Zr$_2$Ta$_3$Ge$_4$ in P2$_1$/c, Sc$_{Ta}$ (14-fold site), 1 in 12 by HSE12s => density of states within about 0.4 eV of the Fermi energy 0.251 states/eV per atom
Au7Ag2In2 in C2/m by DFT-LDA => density of states within about 0.4 eV of the Fermi energy 0.306 states/eV per atom
Y$_3$ScIr$_4$ in P4/mmm, O$_{i}^{0}$, 32-atom cell by DFT (PBEsol) => density of states within about 0.4 eV of the Fermi energy 0.390 states/eV per atom
ZrNb$_3$C$_4$ in R$\bar{3}$m, Si$_{C}$ (next to 3 Nb and 3 Zr), 1 in 16 by r2SCAN meta-GGA => density of states within about 0.4 eV of the Fermi energy 0.324 states/eV per atom
Co$_7$Pd in P$\bar{6}$m2, V$_{Co}^{0}$ (site 1 of 3), 24-atom cell by DFT (PBEsol) => density of states within about 0.4 eV of the Fermi energy 0.961 states/eV per atom, spin polarization near the Fermi level -58.39 %, total spin magnetic moment of the cell 34.07 μ_B, largest local magnetic moment (spin contribution) 1.764 μ_B
TaNb5W4Mo4 in Amm2 by HISS => density of states within about 0.4 eV of the Fermi energy 0.529 states/eV per atom
HfTaFe$_4$ in F$\bar{4}$3m by r2SCAN meta-GGA => density of states within about 0.4 eV of the Fermi energy 0.700 states/eV per atom, spin polarization near the Fermi level 0.02 %, largest local magnetic moment (spin contribution) 2.356 μ_B
Mg3AgIn12 in P4/mmm by r2SCAN meta-GGA => density of states within about 0.4 eV of the Fermi energy 0.391 states/eV per atom
Sn$_2$GeSi in P$\bar{6}$m2 by BEEF-vdW => density of states within about 0.4 eV of the Fermi energy 0.059 states/eV per atom
Ba2Ga3Al4Ge in P-4m2, Bi substituting for Ge, 1 in 4 by DFT (PBEsol) => density of states within about 0.4 eV of the Fermi energy 0.274 states/eV per atom
Ti$_{10}$PtSb$_5$ in I422, Ti$_{Sb}^{0}$ (next to 10 Ti), 32-atom cell by HSE06 hybrid DFT => density of states within about 0.4 eV of the Fermi energy 0.582 states/eV per atom
Ti$_2$W$_3$N$_5$ in P$\bar{6}$m2, V$_{W}^{0}$ (site 1 of 2), 40-atom cell by DFT (PBEsol) => density of states within about 0.4 eV of the Fermi energy 0.383 states/eV per atom
La$_2$Ni$_2$GeSi in P$\bar{6}$m2 by HISS => density of states within about 0.4 eV of the Fermi energy 0.559 states/eV per atom
Sc$_3$PtZn$_3$Si$_2$ in P31m by N12 => density of states within about 0.4 eV of the Fermi energy 0.406 states/eV per atom
TaSi6C7 in R3m by DFT-LDA => density of states within about 0.4 eV of the Fermi energy 0.164 states/eV per atom
Ni2Si in P-62m by r2SCAN+rVV10 (remark: doubtful: the average over energy may be far from the value at the Fermi level itself, and can even change the other way) => density of states within about 0.4 eV of the Fermi energy 0.402 states/eV per atom
Pd13In3 in Amm2 by GAM => density of states within about 0.4 eV of the Fermi energy 0.783 states/eV per atom
HfTi$_4$C$_2$N$_3$ in I4mm, Zr$_{Hf}$, 1 in 5 by DFT (PBEsol) => density of states within about 0.4 eV of the Fermi energy 0.315 states/eV per atom
4H-niobium diselenide, Na$_{Nb}$ (site 1 of 3), 1 in 16 by optPBE-vdW (remark: doubtful: the cells may differ in a second way, such as a distortion that only some of them made, so their differences needn't come from the stated change) => density of states within about 0.4 eV of the Fermi energy 0.693 states/eV per atom
Hf2V3Rh in R-3m, neutral V vacancy, 24-atom cell by HISS => density of states within about 0.4 eV of the Fermi energy 0.607 states/eV per atom
Au$_2$Ga$_2$Sn in P6$_3$/mmc by BLYP => density of states within about 0.4 eV of the Fermi energy 0.347 states/eV per atom
MnPdP in P31m, V$_{P}^{0}$ (9-fold site), 27-atom cell by SCAN => density of states within about 0.4 eV of the Fermi energy 0.520 states/eV per atom, spin polarization near the Fermi level -11.19 %, total spin magnetic moment of the cell 28.95 μ_B, largest local magnetic moment (spin contribution) 3.407 μ_B
MnIn$_2$SnO$_6$ in R3 by HSE06 hybrid DFT => density of states within about 0.4 eV of the Fermi energy 0.006 states/eV per atom, largest local magnetic moment (spin contribution) 4.354 μ_B
Y$_3$AlO in Pm$\bar{3}$m by vdW-DF3-opt2 => density of states within about 0.4 eV of the Fermi energy 0.578 states/eV per atom
trinickel silicide in Pm$\bar{3}$m, Re$_{Si}$, 12.5% Re by rev-vdW-DF2 => density of states within about 0.4 eV of the Fermi energy 0.646 states/eV per atom
niobium tungsten titanium oxide (NbWTi2O8) in Pmmm, In dopant on a Ti site (InTi) (site 1 of 2), 1 out of 6 by DFT (PBEsol) => density of states within about 0.4 eV of the Fermi energy 0.491 states/eV per atom
Sc2Zr3Co2 in P-1 by HSE06 hybrid DFT => density of states within about 0.4 eV of the Fermi energy 0.835 states/eV per atom
BaAu$_2$GaSi in Cmme, Ag$_{Au}$ (4-fold site), 1 in 12 by r2SCAN meta-GGA => density of states within about 0.4 eV of the Fermi energy 0.467 states/eV per atom
CuAuSn in F-43m, neutral Sn-on-Au antisite, 24-atom cell by r2SCAN+rVV10 => density of states within about 0.4 eV of the Fermi energy 0.350 states/eV per atom
BaPdCu$_5$P$_2$ in P4/mmm, V$_{P}^{0}$, 36-atom cell by r2SCAN meta-GGA => density of states within about 0.4 eV of the Fermi energy 0.313 states/eV per atom
La$_2$Co$_3$PtAs$_4$ in P$\bar{4}$m2 by HSE06 hybrid DFT => density of states within about 0.4 eV of the Fermi energy 0.295 states/eV per atom, spin polarization near the Fermi level -6.09 %, largest local magnetic moment (spin contribution) 1.866 μ_B
AuCu$_{14}$Zn in Amm2, C$_{i}^{0}$, 48-atom cell by DFT-LDA => density of states within about 0.4 eV of the Fermi energy 0.287 states/eV per atom